Simulation summary

[RPA@r2SCAN] ZrSn [Cmcm, #63]: energy of formation = -0.5 eV per atom
[r²SCAN] RuPtCoAl3 [P4mm, #99], -1.5% isotropic strain within the (001) plane: density of states within about 0.2 eV of the Fermi level = 0.293 states/eV per atom, spin polarisation near the Fermi level = 8.34 %, largest spin moment on one atom = 0.606 μB
[GGA-PBEsol] BaNiPb2 [Cmcm, #63]: lowest optical phonon at the zone centre (negative if imaginary) = 22.56 cm⁻¹
[GGA-PBEsol] NiMoF6 [R-3]: elastic constant C44 = 42.76 GPa, largest spin moment on one atom = 1.515 μB, Poisson's ratio (Hill average) = 0.171, longitudinal speed of sound in a polycrystal = 3.919 km/s, transverse speed of sound in a polycrystal = 2.468 km/s, elastic Debye temperature = 346.8 K
[GGA-PBEsol] NiAs-type niobium(II) sulfide [P63/mmc, #194], under uniaxial strain of -1.5% in the [11-20] direction: theoretical band gap = 0.0 eV
[HSE] YPt2Ge2 [P4/nmm, #129]: volume = 18 Å³ per atom
[r2SCAN+rVV10] Fe2Cr3O12 [P21/c, #14], in the Fe2Se3O12 lattice: net moment = 0.6 μB per atom
[SevenNet-0 (machine-learned potential)] YAgSe2 [P-421m, #113]: volume = 25 Å³ per atom
[HSE] KAuPSe3 [C2/m, #12], [100] axis strained by +2.4%, remaining dimensions unchanged: mean distance to the nearest neighbour = 2.438 Å, shortest distance from Se to its first shell of neighbours = 2.134 Å, longest distance from Se to its first shell of neighbours = 2.418 Å
[QSGW] TiS2 [P63mc]: theoretical smallest direct gap = 1.369 eV
[r²SCAN] BeHg3Te4 [P-4m2]: volume = 32 Å³ per atom
[PET-OMat-S (machine-learned potential)] CuAg3Al3 [R3m, #160]: shear modulus (Hill average) = 30.04 GPa, Young's modulus (Hill average) = 81.34 GPa, elastic constant C11 = 127.9 GPa, elastic constant C12 = 73.90 GPa, elastic constant C13 = 63.92 GPa, elastic constant C33 = 181.7 GPa